Computed values

| Formula | Space group | Case | Functional | Remark | Result |
|---|---|---|---|---|---|
| tetragonal V2Ti2ZrN5 | I4/mmm, tetragonal | - | DFT (PBEsol) | - | enthalpy of formation -1.6 eV per atom |
| cubic AgMgP | F-43m, cubic | - | DFT (PBEsol) | without LO-TO splitting | highest-frequency Γ mode without LO–TO splitting 272 1/cm |
| tetragonal Al3Fe4Si | P4/mmm, tetragonal | - | PBEsol+SOC | - | total magnetic moment per atom 0.2 Bohr magnetons per atom |
| orthorhombic ordered Ba2.5Sr0.5Ti2O7 | Amm2, orthorhombic | - | SevenNet-0 (machine-learned potential) | - | volume per atom 14 Å³/atom |
| rhombohedral Ag6SrF8 | R-3, rhombohedral | Cl substituting for F (Cl_F) (7-fold site), 1/24 substitution | SG4 | doubtful: it includes the strain energy of another functional's geometry | substitution energy 1.0 eV |
| (100) orthorhombic AgRbO2 surface | Cmcm, orthorhombic | film 11.6 angstroms in thickness | DFT-LDA | - | electron affinity 3.7 eV |
| Nb2NiSi2 | Immm | neutral Ni-on-Nb antisite, 35-atom cell, from the pure elements | DFT-LDA | doubtful: it includes the strain energy of another functional's geometry | formation energy E_f 2.5 eV |
| orthorhombic Ag3Pd | Pmmn, orthorhombic | - | r2SCAN meta-GGA | - | enthalpy of formation -0.1 eV per atom |